Calculated properties

At the B3LYP-D4/C-PCM level, the intermediate in the aqueous oxidation of the Si-H bond of Si(OSiH3)2(SiH3)-H (a cluster model of silicon's native oxide) by H2O2 with NH3 (3 further explicit waters, etchant at 1 mol/L, its parts already together, multistep oxidation; at this point: adduct) shows a Si–H_LG distance (LG: leaving group) of 1.490 Å.
According to r²SCAN+rVV10//rev-vdW-DF2, the dissociation of adsorbed AlH(CH3)2 into adsorbed AlH(CH3) and CH3 on the Al-terminated RuAl(100) surface precovered with 14.9 aluminum atoms per nm² (simulation cell of 1.07 nm² in the surface plane) (remark: this method puts whole depositions too far uphill; the layer is metastable) has a ΔE_rxn (species adsorbed separately) of -0.27 eV.